{"formula": "monoclinic Fe2 Pd1 Zr8", "sg": "C2/m", "xc": "DFT (r2SCAN)", "B0 [GPa]": 104}
{"formula": "Mg3NiCu2", "sg": "Cmmm", "xc": "DFT (r2SCAN)", "average Mg Bader charge [e]": 1.56, "average Ni Bader charge [e]": -1.75, "average Cu Bader charge [e]": -1.46}
{"formula": "hexagonal Al2 C1 Ga1", "sg": "P6_3/mmc", "xc": "DFT (r2SCAN)", "remark": "metallic, and in good metals electrons carry most of the heat", "electronic thermal conductivity from the Wiedemann–Franz law at room temperature [W/m-K]": 39, "Pugh ratio (K/G)": 1.97, "vl [km s⁻¹]": 6.76, "vt [km s⁻¹]": 3.72, "average sound velocity [km s⁻¹]": 4.15, "Debye temperature (ΘD) [K]": 521, "amorphous limit of the lattice thermal conductivity [W/m-K]": 1.4}
{"formula": "trigonal Br6 Ca1 K1 U1", "sg": "P-31c", "xc": "r2SCAN+U", "formation energy per atom [eV/atom]": -2.02}
{"formula": "cubic Cr1 Fe1 Nb1 Ta1", "sg": "F-43m", "xc": "DFT (r2SCAN)", "dNN(Nb–Cr) [Å]": 2.65, "dNN(Ta–Cr) [Å]": 2.65, "dNN(Ta–Fe) [Å]": 2.65}
{"formula": "orthorhombic Nb1 Ta6 W1", "sg": "Cmmm", "xc": "DFT (r2SCAN)", "volume-specific absorption cross-section σ_abs/V of a small sphere in H₂O (400–700 nm) [μm²/μm³]": 16, "volume-specific absorption cross-section σ_abs/V of a small sphere in H₂O (700–1350 nm) [μm²/μm³]": 5.0}
{"formula": "LiSn2SeS3", "sg": "R-3m", "xc": "DFT (r2SCAN)", "bare Drude plasma energy [eV]": 2.50, "minimum unscreened plasma energy over polarizations [eV]": 2.40, "lowest bulk plasmon energy [eV]": 1.04, "interband transition threshold [eV]": 0.45, "width of the transparent region above the plasmon frequency [eV]": 1.38, "solar-weighted absorptance of an optically thick sample [%]": 76}
{"formula": "NbCrB3", "sg": "Cmcm", "xc": "DFT (r2SCAN)", "Cr quadrupolar coupling constant CQ (absolute value) [MHz]": 8.85, "highest ν_NQR(Cr) [MHz]": 5.10}
{"formula": "tetragonal La5 O1 Se1 Sn2", "sg": "P4/mmm", "xc": "r2SCAN+rVV10", "reflectance at 450 nm [%]": 36, "reflectance at 550 nm [%]": 39, "reflectance at 633 nm [%]": 43, "reflectance at 650 nm [%]": 43}
{"formula": "NASICON-type AgHf2(PO4)3", "xc": "hybrid DFT (HSE06)", "calculated Eg^dir [eV]": 5.77, "calculated band-gap energy (incl. SOC) [eV]": 5.70, "calculated SOC-corrected minimum direct gap [eV]": 5.70}
{"formula": "KI2", "sg": "C2/m", "xc": "r2SCAN with spin–orbit coupling", "energy separation of the spin-split valence bands [meV]": 0.00, "valence-band spin-splitting constant [eV Å]": 0.00, "spin splitting of the conduction band [meV]": 0.00, "spin-splitting strength α in the conduction band [eV Å]": 0.00}
{"formula": "monoclinic Ag3 Ga8 In1 Se14", "sg": "Cm", "xc": "r2SCAN+rVV10", "hull distance [meV per atom]": 5, "crystal binding energy relative to isolated atoms [eV/atom]": 3.46, "crystallographic density Dx [g/cm3]": 5.36}
{"formula": "tetragonal Au4 Ga3 In1 La2", "sg": "P-4m2", "xc": "DFT (r2SCAN)", "interband ε2 at 0.5 eV": 59, "interband ε2 at 0.75 eV": 33, "interband ε2 at 1 eV": 24, "interband ε2 at 1.25 eV": 20, "interband ε2 at 1.5 eV": 20, "interband ε2 at 2 eV": 17}
{"formula": "monoclinic Ag1 Ca1 Sc1 Te3", "sg": "C2/m", "xc": "r2SCAN+rVV10", "electron effective mass m* [m₀]": 0.46}
{"formula": "tetragonal Ga2 Sb1 Sc5", "sg": "I4/mcm", "xc": "DFT (r2SCAN)", "Sc 3d contribution to N(EF) in states per eV per Sc atom": 1.13, "Ga 4s contribution to N(EF) in states per eV per Ga atom": 0.010, "Ga 4p contribution to N(EF) in states per eV per Ga atom": 0.19, "Sb 5s contribution to N(EF) in states per eV per Sb atom": 0.004, "Sb 5p contribution to N(EF) in states per eV per Sb atom": 0.042}
{"formula": "monoclinic Pa1 Rb2 Sc2 Se6", "sg": "C2/m", "xc": "r2SCAN+rVV10", "Sc quadrupolar coupling constant CQ (absolute value) [MHz]": 0.938, "highest ν_NQR(Sc) [MHz]": 0.197}